Calculated properties

TaMo2S6, sheet
functional: r2SCAN+SOC
work function φ: 5.98 eV

monoclinic Sr2IrPtGa4 (No. 6)
functional: DFT-r2SCAN
mean atomic volume: 21.6 Å³ per atom

monoclinic HfTi5V2N4 (No. 6)
functional: rVV10
DOS within ~0.4 eV of EF: 0.582 states/eV per atom

tetragonal ZrV2Ge2 (No. 127)
functional: r2SCAN+rVV10
remark: doubtful: it includes the strain energy of another functional's geometry
formation energy: -0.40 eV atom⁻¹

gamma′-TaCo3, bismuth atom occupying a tantalum lattice site, 1-in-8 replacement
functional: optB88-vdW
DOS within ~0.4 eV of EF: 1.035 states/eV per atom

monoclinic CaZnAs (No. 12), (0 1 0) surface, 10.5 Å thick film
functional: r2SCAN+rVV10
E_vac − E_VBM: 3.52 eV

Mg2Sc3Ni2, (110)-oriented film, about 11 Å thick, orientation given in the ordered crystal's axes, with lithium in place of the outermost magnesium
functional: DFT-PBEsol
net magnetization: 0.04 μB per atom

monoclinic CsRbLiSb (No. 11)
functional: DFT-r2SCAN
calculated band-gap energy: 1.38 eV

Mg3Cu2Zn2P4 (P-3m1), neutral Zn vacancy, 33-atom cell, from the pure elements
functional: r2SCAN+D3(BJ)-ATM
ΔEf: 0.77 eV

TaNbC2 (P31m), neutral Nb-on-Ta antisite (3-fold site), 36-atom cell
functional: r2SCAN+SOC
DOS within ~0.4 eV of EF: 0.460 states/eV per atom

Mg3N2 (Ia-3), Pt substituting for Mg, 1 in 24
functional: DFT-HSE06
length of lattice vector a: 9.934 Å
atomic volume change ΔΩ/Ω0: 0.412 %

Sr2AlNbO6 (Fm-3m), Ca substituting for Nb, 1 in 4
functional: DFT-PBEsol
substitution energy E_sub: 8.31 eV

trigonal ZrTi3C2Se2 (No. 156)
functional: PBE0
calculated HOMO-LUMO energy gap ΔEHL: 0.000 eV

SrSc2In3 (P4/mmm), Ag substituting for In (14-fold site), 1 in 12
functional: DFT-HSE06
DOS within ~0.4 eV of EF: 0.495 states/eV per atom

rhombohedral Fe2Ni5 (No. 166), (11-20) surface, 6.1 Å thick film
functional: DFT-r2SCAN
work function φ: 4.18 eV

monoclinic HfSnPtSe6 (No. 8)
functional: HSEsol
calculated minimum vertical band gap: 1.727 eV

Ga2TeS, neutral sulfur-site vacancy in a sheet, 32 atoms per supercell, pure elements as reference
functional: r2SCAN+D3(BJ)-ATM
ΔEf: 3.12 eV

chalcopyrite AgAlTe2, vanadium atom occupying an aluminum lattice site, 1-in-8 replacement
functional: DFT-PBEsol
substitution energy E_sub: 1.42 eV

Ti3CoAl8 (P2/m), neutral Ti vacancy (next to 12 Al), 24-atom cell
functional: DFT-PBEsol
DOS within ~0.4 eV of EF: 0.556 states/eV per atom

tetragonal Sc3Zn2Ga (No. 123), (1 1 0) surface, 9.3 Å thick film
functional: vdW-DF3-opt1
remark: doubtful: it includes the strain energy of another functional's geometry
surface energy γ: 1.50 J/m2

triclinic BaSrSI2 (No. 1)
functional: HSE06+D3
mass per unit volume: 4.183 g/cm³
average distance from each atom to its closest neighbor: 3.178 Å
length of lattice vector a: 8.004 Å
b lattice parameter: 8.006 Å
c-axis lattice parameter: 11.28 Å
average distance from Sr to its 6 nearest neighbors: 3.182 Å

hexagonal Nb3MoN4 (No. 187), carbon atom occupying a nitrogen lattice site (next to 6 Nb), 1-in-16 replacement
functional: MS1
DOS within ~0.4 eV of EF: 0.328 states/eV per atom

LiZrSe2, (11-20)-oriented film, around 11 angstroms thick, outermost selenium swapped out for sulfur
functional: DFT-HSE06
calculated band-gap energy: 0.00 eV

orthorhombic YbBr2 (No. 60), (1 1 0) surface, 10.1 Å thick film
functional: DFT-HSE06
average distance from each atom to its closest neighbor: 2.861 Å
film thickness t from the outermost nuclear positions: 8.864 Å
shortest interatomic distance: 2.811 Å